Simulation summary

Calculations on SiHCl2 adspecies on the Si termination of Mo3Si(110) with rev-vdW-DF2 (remark: this method missed its lab check) yield an E_form (ref. HCl(g), SiH4(g), H2(g)) of -2.85 eV.
Calculations on the reaction Ir(EtCp)(cod)* → Ir(cyclo[CCH2CH2CHCHCH2CH2CH])(EtCp)* + H* on Ir(211) (cod: 1,5-cyclooctadiene) with r²SCAN+rVV10//rev-vdW-DF2 (remark: this method puts whole depositions too far uphill) yield an energy change of the surface reaction, each species adsorbed on its own of -1.72 eV.
With r²SCAN+rVV10, we obtain for the reaction 1/2 H2(g) → H(surface) on initially clean Si(100)-p(2×2) with buckled dimers after adsorption of 1.7 H atoms per nm² (A = 1.18 nm² per surface cell) (remark: this method missed its lab check on metals) a cumulative average reaction energy up to this coverage, starting from zero of -1.05 eV.
Calculations on the reaction cyclo[C(CH2CH3)(SiCl)CHCHCHCH]* → cyclo[C(CH2CH3)(Si)CHCHCHCH]* + Cl* on Ru/Si-terminated CsCl-type RuSi(110) with optB88-vdW//rev-vdW-DF2 (remark: the same calculation in rev-vdW-DF2 missed its lab check) yield an Ea from the adsorbed reactant of 0.76 eV.